First-principles data

PBEsol ΔSCF on r2SCAN+rVV10 geometries run on bare GaN(10-10), surface Ga atom (bonded to 3 N, and to F of the adsorbate; 0.1 Å below the adsorbate-free surface's top heavy atom) beside intact adsorbed XeF2, coverage 1.01 per nm² (remark: its lab check passed, but had no case like this; at best metastable, as a reacted form is lower) finished: EB(Ga 2p3/2) − EB(substrate Ga 2p3/2) = 0.28 eV
DFT-r2SCAN run on amorphous In-Ga-Zn oxide (In:Ga:Zn = 1:2:1), O atom (bonded to 2 In and 1 Ga; 2.54 Å from the defect) at an O vacancy with one H 2.4 Å away (charge -1; as H on metal; the missing O was bonded to 3 Ga; the metals nearest to the vacant site are Ga at 1.4 Å, Zn at 2.0 Å, Ga at 2.3 Å, Zn at 3.0 Å and Ga at 3.2 Å) (remark: such values missed their lab check; a learned potential made the glass; metals trap two of the electrons, and in HSE06 such forms are almost never as stable as charge +1) finished: ¹⁷O QCC (C_Q) = 5.37 MHz, EFG asymmetry parameter η = 0.56
r2SCAN+rVV10 run on (101)-oriented alpha-cristobalite SiO2 with a silanol number of 4.9 OH/nm2 (all single silanols), reaction O-SiH(NMe2)2* + NH3 → O-Si(NH2)(NMe2)2* + H2 (co-reactant's ligand exchange; following O-H* + SiH(NMe2)3 → O-SiH(NMe2)2* + HNMe2; the grafted Si is bonded to one O of the surface), 1.63 nm² cell (remark: not checked against measurements) finished: energy change on reactant adsorption (adsorbed minus separated) = -0.65 eV, final-state energy with the by-product desorbed, referenced to the isolated reactants = -0.64 eV, ΔE_rxn (separated reactants → separated products, best site found) = -0.76 eV, ΔE (separated reactants → adsorbed products, before desorption) = -0.26 eV
r2SCAN+rVV10 run on hydroxylated wurtzite-phase ZnO(10-10) carrying 3.0 terminal and 3.0 bridging OH with 3.0 co-adsorbed H2O per nm², surface Zn atom (bonded to 3 O, and to Cl of the adsorbate; 1.6 Å below the adsorbate-free surface's top heavy atom) beside reacted MoO2Cl2 (split into ClHMoO3 (with OH from the slab, with no bond to the surface) and Cl (on Zn)), coverage 0.75 per nm² (remark: other products may be lower) finished: min. Zn-O bond distance = 1.96 Å, length of the longest zinc–oxygen bond = 1.99 Å, Zn(surface)-Cl(adsorbate) bond distance = 2.25 Å
r2SCAN on r2SCAN+rVV10 geometries run on B/P co-doped amorphous silica (3 B and 2 P per 14 Si, Si28B6P4O75 supercell), reaction B-O + H2S → B-SH + H-O of one molecule with one B-O bond, at one 1.36 Å bond picked as typical, with the attacked B bonded to 3 O, and the leaving O to 1 B and 1 Si at an angle of 137° to the bond (remark: not checked against measurements; the glass is a bond-switching model) finished: energy of the molecular precursor state relative to the gas-phase molecule plus the empty glass = 0.40 eV
RPBE run on single Sn adatom at a close-packed step of Ir(100) (remark: the same calculation in r2SCAN+rVV10 missed its lab check on metal adatoms) finished: step-foot adsorption energy, E_ads = E(slab+atom) − E(slab) − E(atom) = -5.036 eV
DFT-r2SCAN run on H_i near the SiO2/Si-strained Si0.5Ge0.5(001) interface, 0.6 Å into the amorphous SiO2 from interface 1, bonded to 2 Si at charge +1, bonded to 1 Si at charge -1 (remark: one site in one model; one charge is only metastable; its rebonding leaves an atom further out short of a bond; the same calculation in HSE06 missed its lab check) finished: (+1/-1) charge transition level above the VBM of Si0.5Ge0.5 = -0.05 eV, (0/-1) charge transition level above the VBM of Si0.5Ge0.5 = -0.10 eV
PBEsol on rescaled r2SCAN geometries run on MoP [P-6m2], free-standing 0.65 nm thick (11-20) film, 4 atomic layers, with 5.6 N atoms/nm² adsorbed in an ordered layer on the top face (remark: this method missed its lab check on elements' work functions) finished: (Φ_top + Φ_bottom)/2 = 4.89 eV
DFT-r2SCAN run on monoclinic Ga2O3, point defect Ni_{i}, charge +2, 2 unpaired electrons finished: d(Ni–O) for the 6th nearest O atom = 2.23 Å, Ni–O stretching force constant for the 6th nearest O atom = 0.1 eV/Å², shortest Ni–Ga interatomic distance = 2.37 Å, Ni–Ga stretching force constant for the nearest Ga atom = 7.5 eV/Å², distance between Ni and its 2nd closest neighboring Ga atom = 2.52 Å, bond-stretching force constant between nickel and its 2nd closest gallium atom = 4.9 eV/Å²
DD-PBE0 on HSE06 geometries run on β-Si3N4 [P63/m], vanadium (V, which isn't a vacancy) on Si's site, charge -2, spin 3/2, about Cs symmetry, nucleus: Si with 4 N at 1.64 to 1.75 Å, 3.14 Å from the atom with the most spin finished: spin-up minus spin-down electron count in the atom's Voronoi cell = 0.018 electrons
DFT-r2SCAN run on amorphous mixed oxide of indium, gallium and zinc in the atomic proportions 10:1:1, O atom (bonded to 3 In; 3.01 Å from the defect) at interstitial H (charge +1; as a hydroxyl; nearest metals In at 2.6 Å, In at 2.6 Å, Zn at 2.7 Å, In at 2.8 Å and In at 3.3 Å) (remark: not checked against measurements; a learned potential made the glass; without the cell's charged background, about 0.2 eV higher per unit of positive charge; with the core hole its sign may differ) finished: initial-state oxygen 1s core-electron binding energy minus its mean value in the film without defects = 0.06 eV, initial-state O 1s core-level shift (CLS) from the same atom's binding energy in the pristine structure = 0.10 eV
rev-vdW-DF2 run on bare RuAl(110) surface, ordered monolayer of the thiol C11H24OS (R-SH → RS* + ½ H2, R = 11-hydroxyundecyl), 3.19 molecules per nm², 2 per cell (remark: this kind of calculation missed its lab check; r2SCAN+rVV10's magnetism here may be an artefact; such tilts were far too large) finished: average angle between the molecular tails and the surface normal = 58.5 °
transition-state theory on HSE06-D3(BJ)//r2SCAN+rVV10 run on adsorbate-free Ge(001)-(2×1), reaction H2S(g) → SH* + H* (dissociative adsorption) at the two atoms of one dimer (bare Ge and bare Ge), 2.56 nm² cell (remark: r2SCAN+rVV10 missed its lab check on barriers) finished: log10 r (r in s⁻¹ per free site), from the gas phase at 1 Torr and 500 °C = 4.7, log10 of the rate coefficient in s⁻¹ for crossing the barrier out of the adsorbed state at 300 °C = 9.2, log10 of the rate coefficient in s⁻¹ for crossing the barrier out of the adsorbed state at 400 °C = 9.6, log10 of the rate coefficient in s⁻¹ for crossing the barrier out of the adsorbed state at 500 °C = 10.0
r2SCAN ΔSCF run on monoclinic HfO2(010) between TiN(001) electrodes with 7.5 more O per nm², Ti atom (bonded to 3 O at 1.92 to 2.19 Å and 3 N at 2.12 to 2.25 Å; bonded to the added O; 0.4 Å outside the electrode's outer plane) at O on N's site (0.3 Å into the electrode from the electrode's outer plane) in a stack (remark: atoms' shifts narrowly missed their lab check; one small model of the interface) finished: ΔEB(Ti 2p) relative to the same atom in the defect-free system = 0.16 eV
DFT-HSE06 run on sapphire (Al2O3), point defect Cr_{Al}, charge -1, spin 2, about C1 symmetry, nucleus: O with 3 Al at 1.80 to 1.91 Å and 1 Cr at 2.02 Å, 2.02 Å from the atom with the most spin finished: oxygen-17 hyperfine interaction tensor eigenvalue closest to zero = -3.66 MHz, principal component of A(¹⁷O) with the second-largest magnitude = -4.20 MHz, ¹⁷O HFC principal value Aii (greatest in magnitude) = -5.32 MHz, core-polarisation term of the isotropic ¹⁷O HFCC = 0.77 MHz
rev-vdW-DF2 run on SiHN(C(CH3)(NCH3))(CH3)* → Me-amd* + SiH* over NiSi(010), Ni/Si termination, axes b < a < c, Me-amd: N,N'-dimethylacetamidinate (remark: this method missed its lab check) finished: transition-state energy relative to the adsorbed reactant = 0.46 eV
r2SCAN-D4/SMD//B3LYP-D4 run on Si-C scission of Si(OH)3-CF3 by HF2⁻ in water, modelling a low-k film before or after plasma exposure, 3 further explicit waters, etchant at 1 mol/L, associative path (remark: this method missed its lab check; the change with temperature is unreliable) finished: per-bond log10 TST rate (rate in s⁻¹) for 1 M etchant at T = 80 °C = 3.1
PBEsol on r2SCAN geometries run on Ni2Si [Pnma], Zr on Si's site, rich limits set by the pure elements or spontaneous vacancies, ignoring other compounds (remark: not checked against measurements) finished: Zr impurity formation energy in the Ni-rich limit, referenced to bulk Zr = -0.47 eV, Zr impurity formation energy in the Si-rich limit, referenced to bulk Zr = 1.40 eV
DFT-r2SCAN run on amorphous In2O3, In atom (with a share of the trapped electrons; neighbours O at 2.10, 2.18 and 2.26 Å; nearest metal In at 2.85 Å; 2.63 Å from the defect) at interstitial H (charge -1; as a hydroxyl; nearest metals In at 2.6 Å, In at 2.7 Å, In at 2.8 Å, In at 3.5 Å and In at 3.6 Å) (remark: not checked against measurements; a learned potential made the glass; the structure isn't a minimum in HSE06; it may ionize in a larger cell; metals trap two of the electrons, and in HSE06 such forms are almost never as stable as charge +1; includes a lasting rearrangement of the glass; without the cell's charged background, about 0.2 eV higher per unit of positive charge; with the core hole its sign may differ) finished: initial-state indium 1s core-electron binding energy minus its mean value in the film without defects = 0.63 eV, initial-state In 1s core-level shift (CLS) from the same atom's binding energy in the pristine structure = 0.79 eV
harmonic transition-state theory on RPBE//rev-vdW-DF2 run on elementary step RuOF4* + H* ⟶ RuOF3* + HF* on H-precovered Ru(0001) at 11.8 H per nm², 1.02 nm² cell (remark: the barrier may be too low, as DFT didn't follow the whole path; DFT didn't follow the whole path; may be too fast, as any rise to the separated fragments isn't counted) finished: log10(kf/s⁻¹) at 200 °C, per site at unit coverages = 6.3, log10(kf/s⁻¹) at 300 °C, per site at unit coverages = 7.7, log10(kf/s⁻¹) at 400 °C, per site at unit coverages = 8.6
DFT-HSE06 run on hexagonal La2O3, O_{i}-Si_{La} associate, charge +2, spin 1/2, about Cs symmetry, nucleus: La with 8 O at 2.31 to 3.20 Å, 2.59 Å from the atom with the most spin, mean of 2 alike (remark: the isotropic part lacks core polarization) finished: ¹³⁹La isotropic hyperfine coupling constant = -5.49 MHz, anisotropic ¹³⁹La hyperfine coupling constant b (A∥ = a + 2b) = 2.88 MHz
LAK on r2SCAN geometries run on a-InZnO (In:Zn = 5:1), In atom (bonded to 6 O; 3.32 Å from the defect) at an O vacancy with one H 2.1 Å away (charge -1; as H on metal; the missing O was bonded to 3 In; the metals nearest to the vacant site are In at 1.7 Å, In at 1.8 Å, In at 2.2 Å, In at 3.6 Å and In at 3.9 Å) (remark: such values missed their lab check, which had only other elements; a learned potential made the glass; the structure isn't a minimum in HSE06; metals trap two of the electrons, and in HSE06 such forms are almost never as stable as charge +1) finished: C_Q (e²qQ/h) of ¹¹⁵In = 276 MHz
optB88-vdW on rev-vdW-DF2 geometries run on clean Pt(111), ordered monolayer of the sulfonic acid C10H5F17O3S (R-SO3H → RSO3* + ½ H2, R = 1H,1H,2H,2H-perfluorodecyl) (remark: this kind of calculation missed its lab check; at one density or more, includes a rearrangement of the surface) finished: grafting density giving the lowest per-molecule energy (of 2.5, 3 and 3.75) = 3.75 molecules/nm²
RPBE//rev-vdW-DF2 run on Al(CH3)2Cl* + CuCl* → Al(CH3)2Cl2* + Cu* over Al/Cu-terminated η2-CuAl(001), axes labelled so that b < c < a (remark: this method puts whole depositions too far uphill) finished: energy of reaction with all species adsorbed separately = 0.30 eV